Calculated properties

Compound; Method; Remark; Result
single adatom of W on the Cu(100) substrate capped with one pseudomorphic Zn layer; transition-state theory on r2SCAN+rVV10; "not checked against measurements; the adatom is metastable, as it's lower once it enters or rearranges the surface; functionals disagree on its spin; the added element's arrangement is assumed; the prefactor is assumed, and may be tenfold off"; "atomic exchange rate per path, adatom with surface atom, at 25 °C 3.7e+10 s⁻¹; atomic exchange rate per path, adatom with surface atom, at 100 °C 8.3e+10 s⁻¹"
Mo/Ag(2 ML)/W(110) (single adatom, pseudomorphic film); transition-state theory on RPBE with r2SCAN+rVV10's prefactor; "not checked against measurements; the added element's arrangement is assumed; the prefactor is assumed, and may be tenfold off"; "atomic exchange rate per path, adatom with surface atom, at 25 °C 59000 s⁻¹; atomic exchange rate per path, adatom with surface atom, at 100 °C 1.9e+06 s⁻¹; atomic exchange rate per path, adatom with surface atom, at 250 °C 1e+08 s⁻¹; atomic exchange rate per path, adatom with surface atom, at 400 °C 9.4e+08 s⁻¹"